amorphous InGaZnO4, Ga atom (bonded to 5 O; 3.50 Å from the defect) at interstitial H (charge -1; as H on metal; nearest metals In at 1.8 Å, Zn at 2.0 Å, Ga at 2.9 Å, Ga at 3.0 Å and Ga at 3.2 Å)
functional: LAK on r2SCAN geometries
remark: such values missed their lab check; a learned potential made the glass; usually not the lowest form at this charge; includes a lasting rearrangement of the glass
C_Q(⁷¹Ga): 23.0 MHz